At the r²SCAN level, Ba2AgWO6 (C2/m, No. 12) shows a theoretical band gap Eg of 0.37 eV.
According to HSE, BeSiO3 (Ama2) has a theoretical band gap Eg of 6.97 eV.
According to HSE, RbSrBr3 (Cmcm) has a theoretical band gap Eg of 5.68 eV.
According to HSE, TlAgS (P4/nmm, No. 129) has a theoretical band gap Eg of 1.14 eV.
At the HSEsol level, AgZn2GaS4 (Pmn21, No. 31) shows a theoretical band gap Eg of 2.80 eV.
At the r²SCAN level, HfTa2B6 (P63/mmc, No. 194) shows a theoretical band gap Eg of 0.00 eV.
At the GW (G0W0 from r²SCAN) level, LiBaH3 (Pm-3m, No. 221) shows a theoretical band gap Eg of 4.26 eV.
According to r²SCAN+rVV10, K2SiN2 (Ibam, No. 72) (treated as non-magnetic) has a theoretical band gap Eg of 2.68 eV.